Calculated properties

1. ScMnCoSi2 (P4/nmm, #129): r²SCAN (remark: the magnetic order is undecided) total magnetic moment per atom 0.43 μB/atom